First-principles data

| Crystal | Case | Functional | Remark | Result |
|---|---|---|---|---|
| intermediate in the aqueous cleavage of the Si-O bond of Si(CH3)(OH)2-OSiH3 (a cluster model of a low-k organosilicate) by water | 4 further explicit waters, in pure water, associative path; at this point: adduct | ωB97M-V/SMD//B3LYP-D4 | - | Wiberg bond order between the central Si and the leaving O 0.48; IAO atomic charge at the Si centre 1.77 e; intrinsic atomic orbital (IAO) charge of the departing oxygen -1.02 e |
| the intermediate in the aqueous cleavage of the Si-O bond of SiF-O at a corner of the cube Si8O12, whose other corners bear H (a cluster model of SiO2) by OH⁻ | 3 further explicit waters, etchant at 1 mol/L, associative path; at this point: adduct | ωB97M-V/SMD//B3LYP-D4 | - | Wiberg bond order between the central Si and the leaving O 0.54; IAO atomic charge at the Si centre 1.91 e; intrinsic atomic orbital (IAO) charge of the departing oxygen -1.02 e |
| first intermediate in the aqueous cleavage of the Si-O bond of Si(OH)3-OAl(OH)3⁻ (a cluster model of a silicate of Al) by F⁻ | 3 further explicit waters, etchant at 1 mol/L, associative path; at this point: adduct | ωB97M-V/SMD//B3LYP-D4 | continuum solvation is poor at so high a charge | Wiberg bond order between the central Si and the leaving O 0.75; IAO atomic charge at the Si centre 1.88 e; intrinsic atomic orbital (IAO) charge of the departing oxygen -1.08 e; Si-F Wiberg bond order (new bond) 0.36 |
| second intermediate in the aqueous cleavage of the Si-O bond of Si(CH3)(OH)2-OSi(OH)3 (a cluster model of a low-k organosilicate) by H2F3⁻ | 3 further explicit waters, etchant at 1 mol/L, associative path; at this point: adduct | ωB97M-V/SMD//B3LYP-D4 | - | Wiberg bond order between the central Si and the leaving O 0.33; IAO atomic charge at the Si centre 1.84 e; intrinsic atomic orbital (IAO) charge of the departing oxygen -0.89 e; Si-F Wiberg bond order (new bond) 0.51 |
| second intermediate in the aqueous cleavage of the Si-O bond of SiF3-OAl(OH)2(H2O) (a cluster model of a silicate of Al) by HF2⁻ | 3 further explicit waters, etchant at 1 mol/L, associative path; at this point: adduct | ωB97M-V/SMD//B3LYP-D4 | - | Wiberg bond order between the central Si and the leaving O 0.60; IAO atomic charge at the Si centre 2.07 e; intrinsic atomic orbital (IAO) charge of the departing oxygen -0.89 e |
| the first transition state in the aqueous cleavage of the Si-O bond of Si(CH3)(OH)2-OSiH3 (a cluster model of a low-k organosilicate) by HF | 2 further explicit waters, etchant at 1 mol/L, associative path; at this point: Si-F forms and 2 H transfers | ωB97M-V/SMD//B3LYP-D4 | - | Wiberg bond order between the central Si and the leaving O 0.56; IAO atomic charge at the Si centre 1.81 e; intrinsic atomic orbital (IAO) charge of the departing oxygen -1.05 e; WBI(Si–F, forming) 0.36 |
| first intermediate in the aqueous cleavage of the Si-O bond of Si(OH)2F-OH by HF with H3PO4 | 3 further explicit waters, etchant at 1 mol/L, its parts already together, associative path; at this point: adduct | ωB97M-V/SMD//B3LYP-D4 | - | Wiberg bond order between the central Si and the leaving O 0.65; IAO atomic charge at the Si centre 1.97 e; intrinsic atomic orbital (IAO) charge of the departing oxygen -0.85 e |
| third transition state in the aqueous cleavage of the Si-O bond of Si(OH)3-OSi(CH3)3 (a cluster model of a silylated oxide or low-k film) by H3PO4 | 3 further explicit waters, etchant at 1 mol/L, associative path; at this point: H transfer | ωB97M-V/SMD//B3LYP-D4 | - | Wiberg bond order between the central Si and the leaving O 0.48; IAO atomic charge at the Si centre 1.89 e; intrinsic atomic orbital (IAO) charge of the departing oxygen -0.86 e |
| the first transition state in the aqueous cleavage of the Si-O bond of Si(OH)2F-OH by H2PO4⁻ | 3 further explicit waters, etchant at 1 mol/L, associative path; at this point: Si-O forms | ωB97M-V/SMD//B3LYP-D4 | - | Wiberg bond order between the central Si and the leaving O 0.69; IAO atomic charge at the Si centre 1.95 e; intrinsic atomic orbital (IAO) charge of the departing oxygen -0.88 e; WBI(Si–O, forming) 0.21 |
| intermediate in the aqueous cleavage of the Si-O bond of SiH(CH3)2-OSiH3 (a cluster model of a silylated oxide or low-k film) by acid hydrolysis with H3O⁺ | 3 further explicit waters, etchant at 1 mol/L, associative path; at this point: adduct | ωB97M-V/SMD//B3LYP-D4 | - | Wiberg bond order between the central Si and the leaving O 0.34; IAO atomic charge at the Si centre 1.33 e; intrinsic atomic orbital (IAO) charge of the departing oxygen -0.85 e |
| first transition state in the aqueous cleavage of the Si-O bond of Si(OH)3-OH by water | 1 further explicit water, in pure water, associative path; at this point: Si-O forms | ωB97M-V/SMD//B3LYP-D4 | - | Wiberg bond order between the central Si and the leaving O 0.69; IAO atomic charge at the Si centre 1.90 e; intrinsic atomic orbital (IAO) charge of the departing oxygen -0.90 e; WBI(Si–O, forming) 0.24 |
| second transition state in the aqueous cleavage of the Si-O bond of SiF-O at a corner of the prism Si6O9, on the edge between its two triangles, whose other corners bear H (a cluster model of SiO2) by HF | 3 further explicit waters, etchant at 1 mol/L, associative path; at this point: Si-O forms | ωB97M-V/SMD//B3LYP-D4 | - | Wiberg bond order between the central Si and the leaving O 0.64; IAO atomic charge at the Si centre 1.95 e; intrinsic atomic orbital (IAO) charge of the departing oxygen -1.01 e; WBI(Si–O, forming) 0.05 |
| second intermediate in the aqueous cleavage of the Si-O bond of Si(NH2)3-OSiH3 (a cluster model of silicon oxynitride) by H3PO4 with H3O⁺ | 3 further explicit waters, etchant at 1 mol/L, its parts already together, associative path; at this point: adduct | ωB97M-V/SMD//B3LYP-D4 | - | Wiberg bond order between the central Si and the leaving O 0.76; IAO atomic charge at the Si centre 1.84 e; intrinsic atomic orbital (IAO) charge of the departing oxygen -1.00 e |
| 2nd intermediate of Si-O scission in SiO2 wet etching (etchant H3PO4, water solvent, cluster model Si(OH)3-OSi(OH)3) | 2 further explicit waters, etchant at 1 mol/L, associative path; at this point: adduct | ωB97M-V/SMD//B3LYP-D4 | - | Wiberg bond order between the central Si and the leaving O 0.34; IAO atomic charge at the Si centre 1.89 e; intrinsic atomic orbital (IAO) charge of the departing oxygen -0.85 e |
| second transition state in the aqueous cleavage of the Si-O bond of Si(CH2OH)(OH)2-OSiH3 (a cluster model of a low-k film or a silane's monolayer) by acid hydrolysis with H3O⁺ | 3 further explicit waters, etchant at 1 mol/L, associative path; at this point: Si-O breaks and H transfer | ωB97M-V/SMD//B3LYP-D4 | - | Wiberg bond order between the central Si and the leaving O 0.31; IAO atomic charge at the Si centre 1.79 e; intrinsic atomic orbital (IAO) charge of the departing oxygen -0.84 e |
| fourth transition state in the aqueous cleavage of the Si-O bond of Si(OSiH3)F2-OSiH3 (a cluster model of SiO2) by OH⁻ | 6 further explicit waters, etchant at 1 mol/L, associative path; at this point: H transfer | ωB97M-V/SMD//B3LYP-D4 | - | Wiberg bond order between the central Si and the leaving O 0.53; IAO atomic charge at the Si centre 1.87 e; intrinsic atomic orbital (IAO) charge of the departing oxygen -1.01 e |
| sixth transition state in the aqueous cleavage of the Si-O bond of Si(NH2)2(OH)-OSiH3 (a cluster model of silicon oxynitride) by HF with H3PO4 | 3 further explicit waters, etchant at 1 mol/L, its parts already together, associative path; at this point: Si-O breaks | ωB97M-V/SMD//B3LYP-D4 | - | Wiberg bond order between the central Si and the leaving O 0.10; IAO atomic charge at the Si centre 1.89 e; intrinsic atomic orbital (IAO) charge of the departing oxygen -0.90 e |
| first transition state in the aqueous cleavage of the Si-O bond of Si(OH)F2-OH by HF with H3O⁺ | 3 further explicit waters, etchant at 1 mol/L, its parts already together, associative path; at this point: Si-F forms and H transfer | ωB97M-V/SMD//B3LYP-D4 | - | Wiberg bond order between the central Si and the leaving O 0.76; IAO atomic charge at the Si centre 2.04 e; intrinsic atomic orbital (IAO) charge of the departing oxygen -0.88 e; WBI(Si–F, forming) 0.18 |